DFT results

| Crystal | Space group | Case | Theory | Remark | Calculated band gap Eg [eV] |
|---|---|---|---|---|---|
| SrLa2Se4 | I-42d | - | HSE06 hybrid DFT | - | 2.65 |
| In24HfAs7Se24 | P1 | - | HSE06 hybrid DFT | - | 0.40 |
| DyK3As2S8 | C2/c | - | r²SCAN+rVV10 | 4f levels left out | 1.99 |
| Ti4N5 | C2/m | - | r2SCAN meta-GGA | - | 0.00 |
| V16Si7CO56 | R-3 | start: r²SCAN | GW (G0W0@r²SCAN) | - | 4.02 |
| SrYCl5 | C2/c | - | HSE06 hybrid DFT | - | 5.30 |
| AlTmS3 | Ama2 | - | HSE06+D3 | 4f levels left out | 3.22 |
| Cu2Ta3 | I4/mmm | - | optB86b-vdW | - | 0.00 |
| V3ZrO9 | Cc | - | HSE06 hybrid DFT | - | 2.03 |
| BiBeHf | P4/nmm | - | r²SCAN+rVV10 | - | 0.00 |
| SnTi15Sr8Ba8O48 | I4mm | - | r²SCANh | - | 3.16 |
| glaserite-type V2ScK3O8 | - | - | HSE06 hybrid DFT | - | 4.71 |
| Sr3TeO6 | P21/c | - | DD-r²SCANH with spin-orbit coupling | - | 6.81 |
| LiAgGa2 | F-43m | - | r²SCAN+rVV10 | - | 0.00 |
| CdBeGe2P4 | I-4 | - | DD-r²SCANH with spin-orbit coupling | - | 1.69 |
| Zn16CdMg7S24 | Pm | - | r²SCANh | - | 3.75 |